Calculated properties

Task: estimate the PBEsol on HSE06 geometries result for the Al$_{\mathrm{Si}}$-Mg$_{\mathrm{Si}}$ complex in β-silicon nitride in No. 176 (charge 0, spin 1/2, about C1 symmetry, nucleus: N with 2 Si at 1.65 to 1.66 Å and 1 Mg at 1.91 Å, 3.11 Å from the atom with the most spin).
Answer: ¹⁴N Fermi contact hyperfine constant 1.71 MHz, ¹⁴N anisotropic hyperfine constant b (A∥ = a + 2b) 3.54 MHz, ¹⁴N quadrupole coupling constant e²qQ/h 1.08 MHz and spin density integrated over the atom's Voronoi cell 0.073 electrons

Q: What does r2SCAN+rVV10 give for the band of the symmetric C-H stretch of CH3 bonded to Si (one mode per cell) at the reacting site before the step F* + SiMe3* → SiMe3F (earlier: SiMe3F dissociates at its bond to F) on bare Mo(110) (1.1 nm² cell)?
A: The average length of the stretching bonds is 1.095 Å and the bond-parallel Cartesian force constant k$_∥$ between the two bonded atoms is 29.8 eV/Å².

Q: What does RPBE give for Bi at the fcc Cu Σ13 (320)[001] symmetric tilt boundary (one segregated atom for every 0.69 nm² of boundary) (remark: the same calculation in r2SCAN missed its lab check)?
A: The segregation energy at the most stable site, relative to a substitutional site in bulk Cu (negative = favorable segregation) is -1.26 eV.

Q: What does harmonic transition-state theory on optB88-vdW//rev-vdW-DF2 give for the ligand-dissociation step Co(cyclo[C(CHCH$_3$)CHCHCHCH])* ⟶ Co* + cyclo[C(CHCH$_3$)CHCHCHCH]* at the Co(0001) surface (remark: the same calculation in rev-vdW-DF2 missed its lab check on barriers; an adsorbate's ring lies on the surface, and has nearly left its metal)?
A: The log10 of the forward rate coefficient in s⁻¹ at 200 °C is 10.4, the log10 of the forward rate coefficient in s⁻¹ at 300 °C is 10.8 and the log10 of the forward rate coefficient in s⁻¹ at 400 °C is 11.0.

Q: What does TASK on r2SCAN+rVV10 geometries give for a ferroelectric o-phase (Pca21) Hf$_{0.5}$Zr$_{0.5}$O$_2$ (001) layer between two grounded W (110) contacts (8 cation planes thick, ordered alloy, bcc W strained to fit the film, abrupt single-domain model, polarization counted from cubic fluorite, with 1/2 O added and 1/2 H added for each outermost cation at its top interface, at the bottom electrode) (remark: the same calculation in r2SCAN+rVV10 missed its lab check; includes any change in the interface's bonding)?
A: The electron barrier change ΔΦ$_n$ upon polarization switching (away from the electrode minus toward it) is -0.54 eV.

Q: What does r2SCAN with HSE06 band edges give for a Gd$_{\mathrm{Sr}}$ center in cubic strontium titanate in No. 221 (remark: a further charge may be stable; this method missed its lab check)?
A: The most positive stable charge is 1 e and the minimum stable charge state is 0.00 e.

Q: What does B3LYP-D4/C-PCM give for the second transition state in the aqueous cleavage of the Zr-O bond of Zr(OH)3-OZr(OH)3 (a cluster model of ZrO2) by H3PO4 (1 further explicit water, etchant at 1 mol/L, a path on which the metal first binds the new group; at this point: H transfer)?
A: The r(Zr–O_leaving) is 2.166 Å and the imaginary frequency (absolute value) is 705 cm-1.

Task: estimate the r2SCAN+rVV10 result for the reaction Se-Se + HBr → Se-Br + H-Se of one molecule with one Se-Se bond in vitreous GeSe$_2$ (at one 2.34 Å bond picked for a low transition state and for a low product, with the attacked Se bonded to 1 Se and 1 Ge, and the leaving Se to 1 Se and 1 Ge at an angle of 101° to the bond, at the transition state) (remark: a learned potential made the glass; other bonds change too; the highest of 2 saddles).
Answer: imaginary-mode wavenumber with the rest of the host held rigid 726 cm-1, Se–Se distance between the attacked center and the leaving atom 2.93 Å, separation between the Se under attack and the incoming molecule's Br 2.46 Å, Br(molecule)–H(transferred) distance 3.61 Å and internuclear distance r from the migrating H to the leaving-group Se 2.04 Å

Task: estimate the DFT-r2SCAN result for Pd at the Cu(111)/Al-terminated wurtzite AlN(0001) coincidence interface (areal solute density 1/0.72 nm⁻², commensurate 13:9 surface cells, θ = 13.9°, ε(AlN) = -2.2%, -2.2%) (remark: not checked against measurements; an idealized interface, with no sites tried inside the AlN).
Answer: segregation energy at the most stable site, relative to a substitutional site in bulk Cu (negative = favorable segregation) -0.40 eV

Task: estimate the rev-vdW-DF2 on r2SCAN+rVV10 geometries result for the reaction Zr-O + CH3OH → Zr-OCH3 + H-O of one molecule with one Zr-O bond in non-crystalline ZrO2 (for one 2.02 Å Zr–O bond chosen for its low-energy transition state, attacked Zr coordinated by 6 O, leaving O by 3 Zr, Zr–O–Zr angles 130° and 132° to that bond) (remark: the same calculation in r2SCAN+rVV10 missed its lab check on reaction energies; a learned potential made the glass; other bonds change too; the search is unsure in glasses with a metal; the attacked bond doesn't fully break).
Answer: net reaction energy E$_{rxn}$ (reference: molecule in vacuum and empty glass matrix, negative values favorable) 0.51 eV

Task: estimate the DFT-r2SCAN result for an O atom (bonded to 1 In, 1 Ga and 2 Zn; 3.81 Å from the defect) at interstitial H (charge +1; as a hydroxyl; nearest metals In at 2.5 Å, In at 2.6 Å, In at 2.7 Å, Ga at 2.7 Å and Zn at 3.0 Å) in a-In–Ga–Zn–O with cation ratio In:Ga:Zn = 5:1:6 (remark: not checked against measurements; a learned potential made the glass; without the cell's charged background, about 0.2 eV higher per unit of positive charge; with the core hole its sign may differ).
Answer: ΔE$_B$(O 1s, initial state) with respect to the pristine-film O average 1.07 eV and initial-state chemical shift of the O 1s XPS binding energy from the same atom's defect-free value 0.09 eV

Task: estimate the G0W0@ωB97X-D3(BJ)//ωB97X-D3(BJ) result for gaseous GeHCl2 (name: dichlorogermyl radical) (remark: not checked against measurements).
Answer: binding energy of occupied level 13, counted from the highest, with levels of like energy grouped 25.7 eV

Task: estimate the PBEsol ΔSCF on r2SCAN geometries result for the C$_{\mathrm{Al}}$-Y$_{\mathrm{Al}}$ complex in alpha-alumina in No. 167 (charge +1, atom: Y with 6 O at 1.99 to 2.38 Å and 1 C at 3.12 Å, part of the defect) (remark: such values missed their lab check, which had only other elements).
Answer: Y 3d BE shift referenced to the yttrium-on-aluminum defect with charge 0 0.29 eV

Q: What does PBEsol on rescaled r2SCAN geometries give for F trapped at a vacancy of Mo in MoN in Pnma (F next to 2 Mo and 3 N, host N displaced off the lattice sites, including the vacancy's formation, F taken from F2 gas, removed Mo referred to the pure element) (remark: not checked against measurements; the defect's cell may have distorted, which slightly raises its energy)?
A: The E$_{sol}$ (no ZPE) is 1.18 eV and the E$_{sol}$ incl. r2SCAN ZPE is 1.22 eV.

Q: What does optB86b-vdW give for single-layer GaSe-structured InTe atop a polar single layer of α-In$_2$Se$_3$-structured Ga$_2$Se$_3$ (√3×√3 on 2×2 cells, rotated by 30°, the polar layer strained to fit, the polar layer's dipole away from GaSe-type InTe, which lies on its sixfold side) (remark: not checked against measurements; sensitive to the choice of valence shells)?
A: The interlayer E$_{bind}$ is 16.25 meV Å⁻² and the van der Waals gap (distance between facing atomic planes) is 3.500 Å.

Task: estimate the r2SCAN molecular dynamics result for the recoil ejection of HfF from the surface of fluorinated monoclinic HfO2(-111), with 18.3 F per nm² (kick along the outward normal to the group HfF as a whole with ligands that it shared with its neighbours, which has 3 Hf-O, 3 Hf-F and 1 F-Hf bonds to the surface and whose Hf lies 2.23 Å below the highest atom, 1.31 nm² cell at 0 K, one trajectory after a recoil of 22.28 eV, the departing fragment being the kicked atoms with any ligands that hung on them, less any that have broken away).
Answer: rise of the leaving fragment at t = 12.83 fs 0.59 Å, rise of the leaving fragment at t = 23.14 fs 1.03 Å, rise of the leaving fragment at t = 36.39 fs 1.55 Å, rise of the leaving fragment at t = 50.23 fs 2.07 Å, rise of the leaving fragment at t = 65.19 fs 2.57 Å and rise of the leaving fragment at t = 82.41 fs 3.05 Å